Simulation summary

crystal; symmetry; method; remark; bulk modulus [GPa]
AlIn3Se4; Pm-3m; hybrid DFT (HSE06); -; 61
monoclinic ordered CdSiAs₀.₅P₁.₅; C2, monoclinic; PET-MAD-S 1.6 (machine-learned potential); -; 74
cubic Ag₃VTe₄; P4̄3m, cubic; DFT (PBEsol); -; 22
trigonal V₄Au₂CN; P3̄m1, trigonal; DFT (PBEsol); -; 220
trigonal PdAuIn₂; P3̄m1, trigonal; DFT (PBEsol); -; 100
rhombohedral BaCuSi₂; R3̄m, rhombohedral; PET-OMAD-S (machine-learned potential); -; 63
rhombohedral Sr₂IrCu; R3m, rhombohedral; DFT (PBEsol); -; 30
tetragonal Y₃In; P4/mmm, tetragonal; DFT (PBEsol); -; 48
tetragonal Sc₄ZrRh; P4/mmm, tetragonal; DFT (PBEsol); -; 74
tetragonal TaTiSi; I4/mmm, tetragonal; DFT (PBEsol); -; 186
monoclinic ordered VSi₀.₅Ge₀.₅; P2₁, monoclinic; DFT (PBEsol); -; 181
TaW2Ge6; C222; DFT (PBEsol); -; 181
ZrTeSe2S2; P-1; rVV10; -; 34
wurtzite-derived Mg₂SbN₃; Cmc2₁, orthorhombic; DFT (PBEsol); -; 121
HgPb2ICl3; Cm; MACE-MPA-0 (machine-learned potential); doubtful: it relaxed to a cell whose proportions differ from the given one's by over 8%; 6
ZrPd2Au; I4/mmm; EAM (force field); -; 155
tetragonal PdIr₇Si₄; I4̄2m, tetragonal; DFT (r2SCAN); -; 261
CuGeAsTe; R3m; DFT (PBEsol); -; 64
Ba4H4At3I; I4mm; DFT (PBEsol); -; 27
tetragonal IrTiCu₆; P4/mmm, tetragonal; PET-MAD-S 1.6 (machine-learned potential); -; 159
tetragonal Cd₂AsI; I4̄2d, tetragonal; PBEsol+D3; -; 45
hexagonal CaRhAl; P6̄2m, hexagonal; DFT (PBEsol); -; 91
cubic NbNiCd; F4̄3m, cubic; MACE-MPA-0 (machine-learned potential); -; 138
monoclinic ordered Ta₀.₅Nb₀.₅Mo; C2/m, monoclinic; DFT (PBEsol); -; 238
Na2PdS2; Immm; PET-OMat-S+D3(BJ) (machine-learned potential); -; 47
orthorhombic ordered AlAs₀.₇₅Sb₀.₂₅; Amm2, orthorhombic; PET-MAD-S 1.6 (machine-learned potential); -; 62
Li2ZnSnS4; I-42m; DFT (PBEsol); -; 45
rhombohedral Sr₂LiO₂Br; R3̄m, rhombohedral; DFT (PBEsol); -; 51
tetragonal TiAg₅; P4/mmm, tetragonal; EAM (force field); -; 104
orthorhombic Hf₂N₂Te; Immm, orthorhombic; PET-MAD-S 1.6 (machine-learned potential); -; 114
tetragonal BeZnSi₂As₄; I4̄, tetragonal; PET-MAD-S 1.6 (machine-learned potential); -; 74
YGa3Al2; P-3m1; DFT (PBEsol); -; 78